Computed values

When Na2BiSb (space group P4/mmm) is calculated with r2SCAN+rVV10, the shear modulus is 16 GPa and the Young's modulus is 42 GPa.
We ran r2SCAN on TlGaF4 (space group P4/mbm) and found that its volume is 14.7 Å³ per atom.
We ran r2SCAN on Hg<sub>3</sub>Te<sub>2</sub>Cl<sub>2</sub> (space group I2<sub>1</sub>3, #199) and found that its density is 7.28 g/cm³, its energy above competing phases is -47 meV/atom and its cohesive energy is 1.75 eV/atom. When Hg3Te2Cl2 (I213) is measured, the density is 7.12 g/cm³ (powder).
We ran LDA on chromium monoselenide (space group P4/nmm, #129) and found that its energy of formation is -0.30 eV per atom.
We ran the learned potential PET-OMATPES, at its own relaxed structure and not DFT's on BiCrIrO<sub>6</sub> (space group P-31c, #163) and found that its volume in a learned potential, at its own relaxed structure is 12.22 Å³ per atom, its formation energy in a learned potential, at its own relaxed structures is -1.392 eV per atom and its energy above rivals in a learned potential, at its own relaxed structures is 61 meV per atom.
When cesium trichlorochromate(II) (space group I4/mcm, #140) is calculated with r2SCAN+U+rVV10 fit to orders, Monte Carlo, the Curie temperature by the fit to orders is 187 K.
We ran r2SCAN+rVV10 on Mn<sub>2</sub>CrHf<sub>2</sub>N<sub>5</sub> (space group P2<sub>1</sub>/m, #11) and found that its largest atomic moment is 3.97 μB, its magnetisation is 0.00 T and its lead of parallel spins over the best other order is -115 meV per magnetic atom.
When D88 Zr<sub>5</sub>Si<sub>3</sub> is calculated with the RPA on formation and cohesion (on PBEsol's orbitals) (remark: from hcp Zr), the formation energy by the RPA is -0.85 eV per atom. In the lab, it shows a formation enthalpy of -613 kJ/mol, or -0.794 eV/atom.
When Sr<sub>2</sub>HgWO<sub>6</sub> (space group I4/m, #87) is calculated with HSE06, the theoretical least direct gap is 3.29 eV.
When Fe<sub>2</sub>CoRh (space group Fm-3m, #225) is calculated with PBE, the energy of formation is -0.02 eV per atom.
We ran r2SCAN on VSeS (space group P2<sub>1</sub>/m, #11) and found that its largest atomic moment is 1.13 μB, its magnetisation is 0.22 T, its size of the spin polarisation at Fermi level is 61 % and its lead of parallel spins over the best other order is 7 meV per magnetic atom.
We ran HSE06 on NaLiAlSb (space group F-43m, #216) and found that its net moment is 0.00 μB per atom.
When Na<sub>2</sub>PtI<sub>6</sub> (space group P-31m, #162) is calculated with r2SCAN+rVV10, the density is 5.35 g/cm³, the energy above competing phases is 131 meV/atom and the cohesive energy is 2.52 eV/atom.
When Sc<sub>2</sub>MoB<sub>4</sub> (space group Imm2, #44) is calculated with r2SCAN, the energy of formation is -0.71 eV per atom.
When MnTa2O6 (space group R3) is calculated with PBE, the theoretical least direct gap is 1.74 eV.
When ScAl<sub>2</sub>CON (space group R-3m, #166) is calculated with HSE06, the theoretical band gap is 1.09 eV.
We ran r2SCAN on PrMg<sub>2</sub>Zn<sub>4</sub> (space group P4/nmm, #129) (remark: 4f moments left out) and found that its net moment is 0.00 μB per atom.
When calcium metaborate (space group P2<sub>1</sub>/c, #14) is calculated with HSE06, the theoretical band gap is 8.40 eV.
When Lu<sub>4</sub>Ta<sub>2</sub>O<sub>11</sub> (space group Cm, #8) is calculated with r2SCAN, the volume is 12.0 Å³ per atom.
When TiP<sub>2</sub>S<sub>6</sub> (space group Fdd2, #43) is calculated with DD-r2SCANH, the excess of the least direct gap over the band gap by DD-r2SCANH is 0.03 eV.
We ran r2SCAN on norsethite barium magnesium carbonate (space group R-3m, #166) and found that its theoretical band gap is 4.74 eV.
We ran the learned potential PET-MAD, at its own relaxed structure and not DFT's on Ba<sub>3</sub>Y<sub>2</sub>WO<sub>9</sub> (space group P6<sub>3</sub>/mmc, #194) and found that its volume in a learned potential, at its own relaxed structure is 15.81 Å³ per atom, its formation energy in a learned potential, at its own relaxed structures is -3.227 eV per atom and its energy above rivals in a learned potential, at its own relaxed structures is 61 meV per atom.
We ran the RPA on formation and cohesion (on PBE's orbitals) on MgTiN2 (space group R-3m) and found that its formation energy by the RPA is -1.42 eV per atom and its cohesive energy by the RPA is 5.28 eV per atom.
We ran PBEsol+U+V (U and V by linear response) on Na<sub>5</sub>FeO<sub>3</sub> (space group Cmc2<sub>1</sub>, #36) (element: Fe) and found that its largest moment of an atom by PBEsol+U+V is 2.69 μB.